Compound  Symmetry  System  Theory  Remark  Result
TiGeO4  Cmmm  (110)-oriented surface, O termination above Ge and, on the other side, O termination above Ti  r²SCAN  -  surface energy γ̄ (mean of top and bottom surfaces) 1.05 J m⁻²; average of the principal surface stresses (mean of both faces, tension positive) 1.0 N/m
tetragonal spinel LiZnNbO4  -  (001)-oriented surface, a half-occupied layer of Zn termination above O  r²SCAN  -  energy of filled surface states above the top of the valence band 0.36 eV; mean in-plane tensile surface stress 0.8 N/m
roterbärite (BiCuPdSe3)  -  Va_{Pd} defect, in the growth environment that most promotes this defect  r2SCAN with HSE06 band edges  -  formation energy with the Fermi level at midgap 1.47 eV
diamond cubic Si  -  Va_{Si}-Bi_{Si} complex  r²SCAN  at or just beyond a band edge in HSE06  E(2+/+) - E_VBM -0.14 eV; E(-/2-) - E_VBM 0.89 eV
ordered Mg0.2Cd0.8S  I-4  Va_{Cd} defect  r2SCAN+rVV10 with HSE06 band edges  further charges may be stable  number of unpaired electrons in the +2 charge state 0.00; number of unpaired electrons in the 0 charge state 0.00; number of unpaired electrons in the -1 charge state 1; number of unpaired electrons in the -2 charge state 0.00
V4MoSb4  I4/m  (110)-oriented surface, Sb termination above V  r²SCAN  -  electron work function 4.5 eV
zircon-type HfSiO4  -  Ti_{Hf}-B_{Si} complex  HSE06  shallow levels aren't counted  q_min (most negative stable charge) -3 e
monoclinic TbO(OH)  -  (10-1)-oriented surface, H termination above O, from the bulk band edges  r²SCAN  4f levels left out  ionization potential 5.7 eV
CsTl  Fddd  (011)-oriented surface, Cs termination above Cs and Cs  r²SCAN  -  outward relaxation of surface Cs atoms relative to the slab center -0.06 Å
CuInZrSe3  Cmcm  Co_{Zr} defect, in the growth environment that most promotes this defect  r2SCAN with HSE06 band edges  further charges may be stable  E_form at the VBM (q = -2) 1.95 eV; E_form at the VBM (q = -3) 2.41 eV
Cu2SiSeS2  Imm2  F_{S} defect, in the growth environment that most promotes this defect  r2SCAN with HSE06 band edges  further charges may be stable  E_form at the VBM (q = +1) 0.90 eV; E_form at the VBM (q = -1) 3.25 eV
ferroelectric orthorhombic ZrO2  -  Ni_{i} defect  DD-RSH-CAM  -  E(4+/3+) - E_VBM 0.34 eV; E_CBM - E(4+/3+) 6.10 eV; E(3+/2+) - E_VBM 0.58 eV; E_CBM - E(3+/2+) 5.87 eV; E(2+/+) - E_VBM 4.65 eV; E_CBM - E(2+/+) 1.79 eV